- AuMgPdPt (#47): r²SCAN states at the Fermi level 0.51 per eV per atom
- AsSb5Sc6 (#12): r²SCAN states at the Fermi level 0.14 per eV per atom
- La2YSb3 (C2/m): r2SCAN+rVV10 states at the Fermi level 0.091 per eV per atom
- CuPSr (#194): r²SCAN states at the Fermi level 0.048 per eV per atom
- B2GaRh2 (#139): r²SCAN states at the Fermi level 0.31 per eV per atom
- GeNi6Zn5 (#65): r²SCAN states at the Fermi level 0.51 per eV per atom
- CoNi2 (#63): r²SCAN states at the Fermi level 0.88 per eV per atom
- BaIn2Mg2Sr2 (#166): r²SCAN states at the Fermi level 0.31 per eV per atom
- Ce3Pb3Sn4 (#65): r²SCAN states at the Fermi level 0.56 per eV per atom
- Ca2CuIn3 (Pmm2): r²SCAN states at the Fermi level 0.33 per eV per atom
- LaRh2SnP (P4/nmm): r²SCAN states at the Fermi level 0.38 per eV per atom
- Ag5SnZn4 (#123): r²SCAN states at the Fermi level 0.26 per eV per atom
- Cu4Sn4Ti3 (#71): r²SCAN states at the Fermi level 0.37 per eV per atom
- BaCu3Zn9 (C2/m): r²SCAN states at the Fermi level 0.39 per eV per atom
- Ga3La10Sb3 (#189): r²SCAN states at the Fermi level 0.85 per eV per atom
- CoRh5Zn4 (P4/mmm): r²SCAN states at the Fermi level 0.47 per eV per atom
- Hf6IrGa2 (P-62m): r²SCAN states at the Fermi level 0.97 per eV per atom
- B4Cr3Mn3 (#38): r²SCAN states at the Fermi level 0.36 per eV per atom
- La3Co4Sn4 (C2/m): r²SCAN states at the Fermi level 0.51 per eV per atom
- AgAuCa (#44): r²SCAN states at the Fermi level 0.32 per eV per atom
- AgMg5Y (#63): r²SCAN states at the Fermi level 0.40 per eV per atom
- MoRh2Zn2 (#65): r²SCAN states at the Fermi level 0.46 per eV per atom
- Cu4Pr3Sn4 (#71): r²SCAN states at the Fermi level 0.21 per eV per atom
- VFe4Pt (F-43m): r²SCAN states at the Fermi level 0.57 per eV per atom
- Sb7SnZr4 (#6): r²SCAN states at the Fermi level 0.27 per eV per atom
- BiS3Sc6Se2 (#12): r²SCAN states at the Fermi level 0.42 per eV per atom
- CoRuY (#74): r²SCAN states at the Fermi level 0.56 per eV per atom
- Ag2S6SnV3 (#189): r²SCAN states at the Fermi level 0.57 per eV per atom
- Hf6MnCo5 (Cmmm): r²SCAN states at the Fermi level 0.47 per eV per atom
- LaNi4Rh (#65): r²SCAN states at the Fermi level 0.77 per eV per atom
- Pd7InSn2 (I4/mmm): r²SCAN states at the Fermi level 0.35 per eV per atom
- GeRhZr (#189): r²SCAN states at the Fermi level 0.67 per eV per atom